Computed values

| formula | space group | case | theory | result |
|---|---|---|---|---|
| MgYPt2 | Fm-3m | - | LDA | density of states within about 0.2 eV of the Fermi energy 0.476 states/eV per atom; Fermi-surface average of vF 7.672 10⁵ m/s; shear modulus (VRH average) 22.30 GPa; aggregate Young's modulus Y (VRH) 63.33 GPa; elastic stiffness c11 145.3 GPa; elastic stiffness c12 124.6 GPa |
| ZnCo2In | P4/mmm | - | PBEsol | density of states within about 0.2 eV of the Fermi energy 0.758 states/eV per atom; Fermi-surface average of vF 2.844 10⁵ m/s; shear modulus (VRH average) 78.57 GPa; aggregate Young's modulus Y (VRH) 203.8 GPa; Hill-averaged Poisson ratio 0.297; longitudinal acoustic velocity (polycrystalline average) 5.340 km s⁻¹ |
| Zr2AuC | P63/mmc | - | HISS | density of states within about 0.2 eV of the Fermi energy 0.712 states/eV per atom |
| TaAl5 | Amm2 | - | WC | density of states within about 0.2 eV of the Fermi energy 0.365 states/eV per atom |
| Sc2TiZnN | P4/mmm | - | r²SCAN | density of states within about 0.2 eV of the Fermi energy 0.443 states/eV per atom; direction-averaged Drude plasma frequency 2.959 eV; in-plane Drude plasma frequency 2.617 eV; free-carrier plasma energy in the c direction 3.545 eV; ρ × λ (directional average) 19.96 10⁻¹⁶ Ω m²; basal-plane resistivity scaling figure of merit (ρ0λ) 24.86 10⁻¹⁶ Ω m² |
| PtCuPSe2 | Cmc21 | in the PtCuPS2 lattice | AM05 | density of states within about 0.2 eV of the Fermi energy 0.091 states/eV per atom |
| VZn3 | Pm-3m | - | PBEsol | density of states within about 0.2 eV of the Fermi energy 0.477 states/eV per atom; Fermi-surface average of vF 3.730 10⁵ m/s; shear modulus (VRH average) 75.20 GPa; aggregate Young's modulus Y (VRH) 190.2 GPa; elastic stiffness c11 201.3 GPa; elastic stiffness c12 101.4 GPa |
| PbAgBi | P63mc | in the CdAgBi lattice | HISS | density of states within about 0.2 eV of the Fermi energy 0.222 states/eV per atom |
| Y2Sc6N | Fm-3m | - | WC | density of states within about 0.2 eV of the Fermi energy 1.627 states/eV per atom |
| YNiC2 | Amm2 | - | vdW-DF3-opt1 | density of states within about 0.2 eV of the Fermi energy 0.321 states/eV per atom; Fermi-surface average of vF 3.490 10⁵ m/s |
| Hf4SiC2P | P-6m2 | - | AM05 | density of states within about 0.2 eV of the Fermi energy 0.327 states/eV per atom |
| IrPt3Rh4 | R-3m | - | r2SCAN+SOC | density of states within about 0.2 eV of the Fermi energy 1.432 states/eV per atom |
| Cr5Cu | Cmmm | - | PBEsol | density of states within about 0.2 eV of the Fermi energy 0.908 states/eV per atom; shear modulus (VRH average) 86.31 GPa; aggregate Young's modulus Y (VRH) 233.0 GPa; Hill-averaged Poisson ratio 0.350; longitudinal acoustic velocity (polycrystalline average) 6.844 km s⁻¹; aggregate shear-wave velocity VS 3.289 km s⁻¹ |
| Ta4Pd | I4/mmm | - | HSE12s | density of states within about 0.2 eV of the Fermi energy 0.768 states/eV per atom |
| TaV3C4 | Pm-3m | - | PBEsol | density of states within about 0.2 eV of the Fermi energy 0.534 states/eV per atom |
| V2NiSi2 | Immm | - | PBEsol | density of states within about 0.2 eV of the Fermi energy 0.516 states/eV per atom; shear modulus (VRH average) 116.5 GPa; aggregate Young's modulus Y (VRH) 293.6 GPa; Hill-averaged Poisson ratio 0.260; longitudinal acoustic velocity (polycrystalline average) 7.856 km s⁻¹; aggregate shear-wave velocity VS 4.476 km s⁻¹ |
| Mg2Co3In | Cmmm | on the lattice of Mg2Rh3In | HSE06 | density of states within about 0.2 eV of the Fermi energy 0.258 states/eV per atom; spin polarization near the Fermi level -20.14 %; maximum spin magnetic moment on a single atom 1.901 μ_B |
| Ga2SbN2As | P3m1 | in the Ga2AlN2As lattice | LDA | density of states within about 0.2 eV of the Fermi energy 0.309 states/eV per atom |
| Au7Rh | Fm-3m | - | MS2 | density of states within about 0.2 eV of the Fermi energy 0.550 states/eV per atom |
| RuGe | P6/mmm | - | r2SCAN+SOC | density of states within about 0.2 eV of the Fermi energy 1.073 states/eV per atom |
| Sr2CuO3 | Immm | +1% biaxial strain in the (010) plane | HSE06 | density of states within about 0.2 eV of the Fermi energy 0.090 states/eV per atom; total energy per atom referenced to zero strain 1.716 meV per atom; direction-averaged in-plane stress σip (positive for tension) 1.858 GPa |
| HgGaSe2 | R-3m | - | r²SCAN | density of states within about 0.2 eV of the Fermi energy 0.195 states/eV per atom; Fermi-surface average of vF 11.17 10⁵ m/s |
| Fe2RuAl3 | P4/mmm | - | PBEsol+SOC | density of states within about 0.2 eV of the Fermi energy 0.955 states/eV per atom; maximum spin magnetic moment on a single atom 0.769 μ_B; maximum on-site orbital magnetic moment (absolute value) 0.044 μ_B |
| HfCu4Zn | F-43m | - | PBEsol | density of states within about 0.2 eV of the Fermi energy 0.195 states/eV per atom; shear modulus (VRH average) 72.13 GPa; aggregate Young's modulus Y (VRH) 187.6 GPa; elastic stiffness c11 229.3 GPa; elastic stiffness c12 120.7 GPa; elastic stiffness c44 87.19 GPa |